Computed values

r²SCAN run on BaSr₃O₄ [Pm3̄m] finished: elastic shear modulus = 52 GPa, tensile modulus = 130 GPa
r2SCAN+U run on hexagonal FeInO₃ finished: elastic shear modulus = 75 GPa, tensile modulus = 198 GPa
r2SCAN+U run on Li₅Ni₂(PO₄)₃ [P1̄] finished: elastic shear modulus = 49 GPa, tensile modulus = 125 GPa
r²SCAN run on BaAs8 [P-1] finished: elastic shear modulus = 18 GPa, tensile modulus = 46 GPa
r2SCAN+rVV10 run on Hg₅Re₂O₁₀ [P2₁/c] finished: elastic shear modulus = 13 GPa, tensile modulus = 37 GPa
r²SCAN run on Y₃GeS₂ [P3̄m1] finished: elastic shear modulus = 53 GPa, tensile modulus = 130 GPa
r2SCAN+rVV10 run on RbAs [P2₁2₁2₁] finished: elastic shear modulus = 8 GPa, tensile modulus = 22 GPa
PBEsol run on KTbTe₄ [P4/nbm] finished: elastic shear modulus = 18 GPa, tensile modulus = 44 GPa
r2SCAN+rVV10 run on Cd2Zn2TeSe3 [C2] finished: elastic shear modulus = 20 GPa, tensile modulus = 54 GPa
r²SCAN run on Sc₂GeO₅ [C2/c] finished: elastic shear modulus = 58 GPa, tensile modulus = 151 GPa
r2SCAN+U run on Mg3NiO4 [I4/mmm] finished: elastic shear modulus = 128 GPa, tensile modulus = 310 GPa
r²SCAN run on InZr2S4 [P2/m] finished: elastic shear modulus = 19 GPa, tensile modulus = 47 GPa